{"compound": "orthorhombic V₂CrO₄", "space_group": "#74", "system": "double counting: following, bands: r2scan, kelvin: 600, wavelength: 633", "method": "r2SCAN+DMFT at 600 K with no U on the anions, paramagnetic, at long wavelengths", "n(ω→0) from DMFT": 2.36}
{"compound": "orthorhombic NiNbTe₅", "space_group": "#63", "method": "r2SCAN+rVV10", "G [GPa]": 18, "modulus of elasticity [GPa]": 47}
{"compound": "LiMgP7", "space_group": "P213", "method": "r2SCAN+rVV10", "formation energy per atom [eV/atom]": -0.3}
{"compound": "triclinic GaP₃N₆", "space_group": "#2", "method": "r2SCAN meta-GGA", "formation energy per atom [eV/atom]": -0.5}
{"compound": "Na2Mo2O7", "space_group": "C2/m", "method": "HSE06 hybrid DFT", "optical permittivity ε_opt": 2.68, "frequency of the lowest Γ-point optical mode [cm-1]": 73, "maximum phonon frequency ω_max at Γ (with NAC) [cm-1]": 1013}
{"compound": "monoclinic Sn₅Au₆", "space_group": "#15", "system": "start: r²SCAN", "method": "G₀W₀@r2SCAN", "τe at 2 eV (G₀W₀) [fs]": 12.9, "G0W0 electron inelastic scattering length at 2 eV [nm]": 8.4, "G0W0 hole lifetime at 2 eV [fs]": 11.4, "inelastic scattering length of holes at 2 eV in the G0W0 approximation [nm]": 5.9, "G0W0 electron inelastic scattering length at 5 eV [nm]": 1.2}
{"compound": "tetragonal SnGaRbTe₄", "space_group": "#125", "method": "r2SCAN+rVV10", "net spin moment [μB per atom]": 0.0}
{"compound": "CaTiTaVCo2RuSb4", "space_group": "R3m", "method": "r2SCAN meta-GGA", "net spin moment [μB per atom]": 0.0}
{"compound": "monoclinic Be₉CuMn₄LuAs₁₀", "space_group": "#8", "method": "r2SCAN meta-GGA", "net spin moment [μB per atom]": 0.0}
{"compound": "Na2SnS3", "space_group": "C2/m", "method": "r2SCAN meta-GGA", "average volume per atom [A^3/atom]": 21}
{"compound": "monoclinic AlGaSe₃", "space_group": "#9", "method": "DD-r2SCANH with spin-orbit coupling", "smallest vertical gap relative to the band gap Eg, both from DD-r2SCANH [eV]": 0.03}
{"compound": "orthorhombic WNbSr₂O₅N", "space_group": "#47", "system": "wavelength: 633, thickness: 10", "method": "r2SCAN, from the optical spectrum", "free-carrier plasma energy [eV]": 4.51}
{"compound": "cubic SnPtZr", "space_group": "#216", "method": "r2SCAN meta-GGA", "average volume per atom [A^3/atom]": 22}
{"compound": "rhombohedral AgLaO₃", "space_group": "#167", "method": "r2SCAN, with independent particles", "248 nm k value of the film": 0.28, "real part of the film's complex refractive index at 248 nm": 1.76}
{"compound": "rhombohedral SrBa₄O₄", "space_group": "#166", "method": "r2SCAN meta-GGA", "average volume per atom [A^3/atom]": 24}
{"compound": "monoclinic Tc₇MoZr₃Sc", "space_group": "#8", "method": "r2SCAN meta-GGA", "r2SCAN Fermi-surface spread of the superconducting gap Δk, including any spin-orbit correction [%]": 23, "clean-limit London penetration depth (r2SCAN, with any spin-orbit correction) [nm]": 84, "ξ0 (clean limit) [nm]": 10, "λep⟨(ħω)²⟩ in r²SCAN, including any correction for spin–orbit coupling [meV²]": 381, "r2SCAN logarithmically averaged phonon energy ħω_log, with the spin-orbit coupling correction if any [meV]": 14.5}
{"compound": "hexagonal Na₂B₃C₃", "space_group": "#193", "method": "r2SCAN meta-GGA", "G [GPa]": 67, "modulus of elasticity [GPa]": 170}
{"compound": "orthorhombic LiSi₁₁B₆", "space_group": "#53", "method": "r2SCAN meta-GGA", "G [GPa]": 78, "modulus of elasticity [GPa]": 189}
{"compound": "rhombohedral Nb₁₂Ta₃Ba₂O₃₂", "space_group": "#146", "method": "r2SCAN meta-GGA", "remark": "the magnetic order is undecided", "maximum on-site magnetic moment [μB]": 0.06, "saturation magnetic polarisation Js [T]": 0.01, "unsigned degree of spin polarisation at EF [%]": 40, "energy advantage of parallel spin alignment over the best alternative arrangement [meV per magnetic atom]": 1.2}
{"compound": "tetragonal RhNb₂B₂", "space_group": "#128", "system": "spin-orbit: if heavy", "method": "phonons alone in r2SCAN, at 300 K", "phonon-limited electrical resistivity at 300 K [uOhm cm]": 118.63, "r2SCAN electron mean free path at 300 K, including any spin-orbit correction [nm]": 1.5}
{"compound": "(100)-oriented tetragonal Ir₃Sm₅ surface", "space_group": "#130", "method": "r2SCAN meta-GGA", "E_vac − EF [eV]": 3.1}
{"compound": "orthorhombic InSbSe", "space_group": "#62", "method": "rev-vdW-DF2", "average volume per atom [A^3/atom]": 30}
{"compound": "monoclinic OsAs₂P₂", "space_group": "#14", "method": "r2SCAN+rVV10", "formation energy per atom [eV/atom]": -0.3}
{"compound": "cubic PbZr₆Te", "space_group": "#200", "method": "linear response in r2SCAN", "λ": 1.46}